Crystal  Space group  Case  Functional  Remark  Result
TaPt$_{2}$  -  (001)-cut slab, ~10 Å thick  r2SCAN  -  work function Φ 4.96 eV
MgRhSb  F$\bar{4}$3m, cubic  Mg-site Sn (SnMg), substituted fraction x = 1/8  optB88-vdW  -  average DOS within approximately ±0.4 eV of the Fermi level 0.606 states/eV per atom
Pd$_{3}$In  Pm$\bar{3}$m, cubic  Pd-site Sc (ScPd), substituted fraction x = 1/24  MACE-MPA-0 (machine-learned potential)  -  energy of substitution -2.11 eV
BaRh$_{2}$Ge$_{2}$(101) surface  I4/mmm, tetragonal  7.9 Å thick  HSE06  doubtful: it includes the strain energy of another functional's geometry  surface energy σ 1.24 J/m²
Sr$_{3}$LaPt$_{8}$  Cm, monoclinic  neutral missing Sr atom (VSr) (next to 3 La, 12 Pt and 1 Sr), 36-atom simulation cell, with respect to the elemental phases  PBEsol  -  formation energy 1.83 eV
Hf2S3Te  C2/m  sheet, 4 layers  r²SCAN+D3(BJ)  -  calculated smallest direct gap 0.329 eV
Y2IrNi  Amm2  -  MACE-MPA-0 (machine-learned potential)  -  enthalpy of formation -0.64 eV/atom
Cd$_{4}$SnS$_{4}$Se  R3m, rhombohedral  -  PBEsol  -  elastic tensor component C$_{33}$ 114.0 GPa; elastic tensor component C$_{44}$ 35.96 GPa; VRH Poisson's ratio 0.318; polycrystalline longitudinal sound velocity 4.385 km/s; shear sound speed (polycrystalline) 2.266 km/s; Debye temperature derived from elastic moduli 274.3 K
Mg$_{3}$Cd$_{3}$Zn$_{2}$O$_{8}$  C2/m, monoclinic  Zn-site Al (AlZn), substituted fraction x = 1/4  r2SCAN  -  unit cell dimension a 20.48 Å; length of lattice vector b 3.078 Å; unit-cell parameter c 5.560 Å; average of the 6 shortest interatomic distances from the doping site 1.996 Å; volume change per atom 0.556 %
Zn$_{2}$In$_{2}$S$_{5}$  R3m, rhombohedral  2D sheet, layer number N = 1  r²SCAN+D3(BJ)  doubtful  work function Φ 3.58 eV
PtAuAg2  R-3m  (11-20) surface, 7.0 Å film  TM  doubtful: it includes the strain energy of another functional's geometry  surface energy σ 1.68 J/m²
AlBPSb  P3m1  -  r2SCAN  -  calculated band gap E$_{g}$ 0.87 eV
TaMoN(110) surface  P4/nmm, tetragonal  8.7 Å thick  r²SCAN+SOC  -  calculated band gap E$_{g}$ 0.00 eV
SnGe6S3Te4  Cm  I substituting for S (next to 3 Ge), 1 in 6  PBEsol  -  unit cell dimension a 7.255 Å; length of lattice vector b 27.51 Å; unit-cell parameter c 4.206 Å; average of the 3 shortest interatomic distances from the doping site 3.034 Å; volume change per atom 2.165 %
Nb2Te3  C2/m  (010) surface, 5.5 Å film  r2SCAN  doubtful: so small a gap may close between the k-points  calculated band gap E$_{g}$ 0.04 eV
W2RuNi  -  (100) film, about 8 Å thick ({110} on the underlying tetragonal axes)  r2SCAN  -  average DOS within approximately ±0.2 eV of the Fermi level 0.776 states/eV per atom